DFT results

bare Cu2O(111), ordered monolayer of the phosphonic acid C6H6F9O3P (R-PO(OH)2 → RPO3H* + H*, R = 1H,1H,2H,2H-perfluorohexyl, H* on a surface anion), 1.61 molecules per nm², 1 per cell by rev-vdW-DF2 (remark: a non-stoichiometric surface may be more stable; protons moved, so the layer isn't quite the equation's product; includes a rearrangement of the surface) -> number of tail bonds in the gauche conformation 0 per cell, average number of bonds formed with the substrate 1 per molecule, length of the bond between the molecule's oxygen atom and the surface copper atom 1.84 Å
(111) face of bare copper, ordered monolayer of the alcohol C18H38O (R-OH → RO* + ½ H2, R = octadecyl), 5.21 molecules per square nanometre, with 2 in the computational cell by rev-vdW-DF2 -> number of tail bonds in the gauche conformation 0 per cell, average number of bonds formed with the substrate 3 per molecule, mean bonding distance between oxygen in the molecule and copper in the surface 2.07 Å
β-Si3N4(0001) with 6.0 OH and 6.0 NH per nm², ordered monolayer of the aminosilane C12H29NSi (O-H* + R-SiMe2(NMe2) → O-SiMe2R* + HNMe2, R = octyl), 2 molecules per nm², 1 per cell by rev-vdW-DF2 -> number of tail bonds in the gauche conformation 0 per cell, average number of bonds formed with the substrate 1 per molecule, length of the bond between the molecule's silicon atom and the surface oxygen atom 1.68 Å
bare (001)-oriented monoclinic WO3 surface, ordered monolayer of the thiol C18H38S (R-SH → RS* + H*, R = octadecyl, H* on a surface anion), 3.69 molecules per square nanometre, with 2 in the computational cell by rev-vdW-DF2 (remark: protons moved, so the layer isn't quite the equation's product) -> number of tail bonds in the gauche conformation 0 per cell, average number of bonds formed with the substrate 1 per molecule, mean bonding distance between sulfur in the molecule and tungsten in the surface 2.86 Å
(110) face of bare tungsten, ordered monolayer of the phosphonic acid C6H6F9O3P (R-PO(OH)2 → RPO3H* + ½ H2, R = 1H,1H,2H,2H-perfluorohexyl), 2.36 molecules per square nanometre, with 1 in the computational cell by rev-vdW-DF2 -> number of tail bonds in the gauche conformation 0 per cell, average number of bonds formed with the substrate 3 per molecule, mean bonding distance between oxygen in the molecule and tungsten in the surface 2.26 Å
(111) face of bare gold, ordered monolayer of the alkyne C10H18 (R-C≡CH → RCC* + ½ H2, R = octyl), 3.92 molecules per square nanometre, with 2 in the computational cell by rev-vdW-DF2 (remark: without the herringbone reconstruction) -> number of tail bonds in the gauche conformation 0 per cell, average number of bonds formed with the substrate 3 per molecule, mean bonding distance between carbon in the molecule and gold in the surface 2.28 Å
(111) face of bare silver, ordered monolayer of the phosphonic acid C4H11O3P (R-PO(OH)2 → RPO3H* + ½ H2, R = butyl), 4.63 molecules per square nanometre, with 1 in the computational cell by rev-vdW-DF2 -> number of tail bonds in the gauche conformation 0 per cell, average number of bonds formed with the substrate 2 per molecule, mean bonding distance between oxygen in the molecule and silver in the surface 2.25 Å
hydroxylated (0001) surface of α-quartz SiO2 (geminal silanols, 9.7 OH/nm²), ordered monolayer of the aminosilane C15H35NSi (O-H* + R-SiMe2(NMe2) → O-SiMe2R* + HNMe2, R = undecyl), 1.95 molecules per square nanometre, with 2 in the computational cell by rev-vdW-DF2 -> number of tail bonds in the gauche conformation 0 per cell, average number of bonds formed with the substrate 1 per molecule, mean bonding distance between silicon in the molecule and oxygen in the surface 1.71 Å
(110) face of bare molybdenum, ordered monolayer of the amine C18H39N (R-NH2 → RNH2*, R = octadecyl), 4.09 molecules per square nanometre, with 2 in the computational cell by rev-vdW-DF2 -> number of tail bonds in the gauche conformation 0 per cell, average number of bonds formed with the substrate 1 per molecule, mean bonding distance between nitrogen in the molecule and molybdenum in the surface 2.33 Å
bare (-111)-oriented monoclinic HfO2 surface, ordered monolayer of the phosphonic acid C10H6F17O3P (R-PO(OH)2 → RPO3H* + H*, R = 1H,1H,2H,2H-perfluorodecyl, H* on a surface anion), 2.29 molecules per square nanometre, with 1 in the computational cell by rev-vdW-DF2 (remark: protons moved, so the layer isn't quite the equation's product) -> number of tail bonds in the gauche conformation 0 per cell, average number of bonds formed with the substrate 3 per molecule, mean bonding distance between oxygen in the molecule and hafnium in the surface 2.16 Å
OH-terminated α-Al2O3(0001) with a bridging OH density of 15.3 nm⁻², ordered monolayer of the aminosilane C14H16F17NSi (O-H* + R-SiMe2(NMe2) → O-SiMe2R* + HNMe2, R = 1H,1H,2H,2H-perfluorodecyl), 2.56 molecules per square nanometre, with 2 in the computational cell by rev-vdW-DF2 -> number of tail bonds in the gauche conformation 0 per cell, average number of bonds formed with the substrate 1 per molecule, mean bonding distance between silicon in the molecule and oxygen in the surface 1.67 Å
bare Ta(110), ordered monolayer of the carboxylic acid C9H18O2 (R-COOH → RCOO* + ½ H2, R = octyl), 3.72 molecules per nm², 2 per cell by rev-vdW-DF2 (remark: a carboxylate has bent over, and binds through its carbon too) -> number of tail bonds in the gauche conformation 1 per cell, average number of bonds formed with the substrate 7.5 per molecule, mean bonding distance between oxygen in the molecule and tantalum in the surface 2.18 Å, mean bonding distance between carbon in the molecule and tantalum in the surface 2.54 Å
(0001) face of bare cobalt, ordered monolayer of the carboxylic acid C12H24O2 (R-COOH → RCOO* + ½ H2, R = undecyl), 5.44 molecules per square nanometre, with 2 in the computational cell by rev-vdW-DF2 -> number of tail bonds in the gauche conformation 0 per cell, average number of bonds formed with the substrate 2 per molecule, mean bonding distance between oxygen in the molecule and cobalt in the surface 1.98 Å
clean TiN(100), ordered monolayer of the amine C18H39N (R-NH2 → RNH2*, R = octadecyl), 3.2 molecules per square nanometre, with 2 in the computational cell by rev-vdW-DF2 -> number of tail bonds in the gauche conformation 0 per cell, average number of bonds formed with the substrate 1 per molecule, mean bonding distance between nitrogen in the molecule and titanium in the surface 2.31 Å
clean anatase TiO2(101) surface, ordered monolayer of the sulfonic acid C8H18O3S (R-SO3H → RSO3* + H*, R = octyl, H* on a surface anion), 3.45 molecules per square nanometre, with 2 in the computational cell by rev-vdW-DF2 -> number of tail bonds in the gauche conformation 0 per cell, average number of bonds formed with the substrate 1.5 per molecule, mean bonding distance between oxygen in the molecule and titanium in the surface 2.06 Å
(111) face of bare iridium, ordered monolayer of the thiol C4H10S (R-SH → RS* + ½ H2, R = butyl), 3.93 molecules per square nanometre, with 1 in the computational cell by rev-vdW-DF2 -> number of tail bonds in the gauche conformation 0 per cell, average number of bonds formed with the substrate 3 per molecule, mean bonding distance between sulfur in the molecule and iridium in the surface 2.55 Å